Calculated properties

## CoRuScZr (P4mm), (100)-plane biaxial strain: +2.4%, cell clamped out of plane
HSE06 hybrid DFT results
calculated energy band gap: 0.00 eV

## Al2AsGa3Sb4 (Imm2), uniaxially strained by +1.5% along [010]
HSE06 hybrid DFT results
calculated energy band gap: 0.89 eV

## TiOsCoGa (F-43m), on the lattice of TiFeCoGa
WC results
calculated energy band gap: 0.00 eV

## CaBi2O4 (C2/m)
r2SCAN+D3(BJ) results
calculated energy band gap: 3.09 eV

## Cu2Mg3Zn (Cmmm)
MS-PBEl results
calculated energy band gap: 0.00 eV

## Hf2SnS2Se4 (P3m1), -3% biaxial strain in the (0001) plane
HSE06+D3(BJ) results
calculated energy band gap: 0.44 eV

## BaAu2SiTe3Se (P1), +1.6% uniaxial strain along [100]
HSE06 hybrid DFT results
calculated energy band gap: 1.46 eV

## NiO3Zr (R-3)
PBEsol+U results
calculated energy band gap: 3.54 eV